Compound  Symmetry  System  Theory  Remark  Result  measured
Hf2ZrS4Te2  C2/m, monoclinic  ultrathin sheet, 1L  SevenNet-0 (machine-learned potential)  doubtful: it includes the strain energy of another functional's geometry  formation energy -1.32 eV/atom  -
Ba2CuN2(100)  I4/mmm, tetragonal  6.0 Å thick film  PBEsol  -  surface energy 0.93 J/m2  -
Ba2ZnAsSb  P21/m  (100) surface, 14.9 Å film  HSE06  -  electron affinity 2.33 eV  -
zinc selenide (ZnSe)  P4_2/mnm, tetragonal  (101) slab, 10.4 Å thick film  TM  doubtful: it includes the strain energy of another functional's geometry  surface energy 0.43 J/m2  ZnSe (F-43m): surface energy 0.6 J/m² ((110) face, fracture energy, fracture experiments)
HfZr2Ti3Sn3  Amm2  -  r2SCAN  -  mean distance from Hf to its 11 nearest neighbours 3.124 Å  -
Mg3TiRh4  P4/mmm, tetragonal  -  LDA  -  density of states within about 0.4 eV of the Fermi level 0.426 states/eV per atom  -
Hf6Te7Se5  Pm, monoclinic  -  r²SCAN+D3(BJ)  -  density 7.542 g/cm³; mean distance to the nearest neighbour 2.746 Å; lattice constant a 6.692 Å; lattice constant b 3.872 Å; lattice constant c 20.16 Å; β of the conventional cell 96.01 °  -
FeIr6Pt  P4/mmm, tetragonal  Ag_Ir center (next to 2 Fe, 8 Ir and 2 Pt), site fraction 1/24  PBEsol  -  substitution energy 0.98 eV  -